Simulation summary

Sc5As2Te (Pnma, no. 62) by r²SCAN+rVV10 -> bulk modulus B0 86 GPa
α-Na2MoO4 by r²SCAN+rVV10 -> computed lowest direct bandgap 4.88 eV; vs experimental value: optical gap 4.57 eV (absorption edge from [F(R)hv]^2 plot, UV-Vis diffuse reflectance)
BaGa2O4(010) (Pmmn, no. 59) by r²SCAN (remark: may be polar) -> surface energy 2.72 J/m2
GeW6O18 (Amm2, no. 38) by r²SCAN -> ρ 6.65 g/cm3, ΔE vs. competing phases 50 meV/atom, cohesive energy 6.30 eV/atom, electronic density of states at the Fermi level N(EF) 0.18 per eV per atom